First-principles data

crystal & case & functional & remark & result \\
\hline
anatase TiO$_{2}$ co-doped with 4 In and 4 Ta on Ti sites per 8 formula units & most stable of the configurations tested, unstressed P2/c structure, axes as in ideal anatase with a ≤ b & GGA-PBEsol & not checked against measurements & a 3.960 Å; b-axis lattice constant 3.960 Å; length of lattice vector c 10.580 Å; volume per f.u. 41.47 Å^3; maximum lattice angle deviation from 90° 0.5 degrees \\
planar-constrained hexagonal h-AlN with 25% of the cations replaced by Ca and 25% by Hf & zero pressure, one Al$_{24}$Ca$_{12}$Hf$_{12}$N$_{48}$ SQS & r2SCAN+rVV10 & not checked against measurements & lattice constant a 3.577 Å; unit-cell dimension along the c axis 4.485 Å \\
rock salt Al0.67Sc0.33N with Mg on 18.8% of the cation sites and compensating vacancies on 6.25% of the N sites & stress-free, one quasi-random Al23Sc16Mg9N45 cell & r2SCAN meta-GGA & not checked against measurements & lattice constant a 4.299 Å \\
polar Pca2₁ Hf$_{0.5}$Zr$_{0.5}$O$_{2}$ containing Ba on 3.12% of cation sites together with compensating O-site vacancies on 1.56% of O sites & (111) epitaxial film, -2% biaxial strain, alloy modeled by one Zr$_{16}$Hf$_{15}$BaO$_{63}$ SQS & r2SCAN meta-GGA & not checked against measurements & lattice constant a 5.239 Å; b lattice parameter 5.021 Å; unit-cell dimension along the c axis 5.070 Å \\